compound, system, functional, remark, shift of the vacuum level from the unmodified surface (against the potential deep in the slab) [eV]
"initially bare monoclinic HfO2(-111), after adsorbing 3.1 HCl per nm²", 1.31 nm² cell, r²SCAN+rVV10, "a rebuilt layer, which a real surface needn't reach", 0.73